First-principles data

DFT (r2SCAN) run on Ag1 Pt1 in Pmmn finished: DOS(EF) = 0.38 per eV per atom
hybrid DFT (HSE06) run on Al1 O22 Sr2 V11 in Amm2 finished: maximum absolute site-projected moment within V spheres = 1.47 μB